Calculated properties

Formula & Symmetry & Theory & Remark & Computed band gap [eV] & measured \\
\hline
BiNbO4 (bismuth orthoniobate) & C2 & HSE & - & 3.67 & BiNbO4 (phase not stated): band gap = 3.5 eV \\
AgNa5Te3 & Imm2 & GGA-PBEsol & - & 1.40 & - \\
CuInSnTe4 & I-4 & r2SCAN+rVV10 & - & 0.54 & - \\
N3NaWZn & Cmme & r²SCAN & - & 1.42 & - \\
B5Os3Pr2 & C2 & r²SCAN & 4f levels left out & 0.00 & - \\
alpha-gallium germanium telluride & - & HSE & - & 0.89 & - \\
GaS4TlY2 & R-3m & DD-r2SCANH with spin-orbit coupling & - & 1.98 & - \\
K4Po3 & R-3m & r2SCAN+rVV10 & - & 1.09 & - \\
CaFeO2 & P-421m & r²SCAN & - & 1.07 & - \\
HfP2Zn & P3m1 & r²SCAN & - & 0.00 & - \\
zincblende SiSn & - & r2SCAN+rVV10 & - & 0.75 & - \\
KHg2ScTe4 & C2/m & r²SCAN & - & 0.94 & - \\
C3I7Y6 & Cm & r2SCAN+rVV10 & - & 0.00 & - \\
F6InRh & R-3 & G0W0 with spin-orbit coupling & - & 5.07 & - \\
Na2Si2O5 & Ccc2 & DD-RSH-CAM & - & 9.48 & - \\
chalcopyrite LiInTe2 & I-42d & HSE & - & 2.31 & band gap = 1.5 eV (tetragonal, direct) \\